aqueous In(OH)2(H2O)-NHIn(OH)2(H2O), before any attack on the bond shown by the dash; ωB97M-V/SMD//B3LYP-D4; In–N(leaving group) Wiberg bond index: 0.46; intrinsic atomic orbital (IAO) charge on the In center: 1.61 e; IAO-derived partial atomic charge on the N being displaced: -1.01 e; HOMO eigenvalue: -10.499 eV; E(LUMO) (may correspond to a diffuse state): -0.056 eV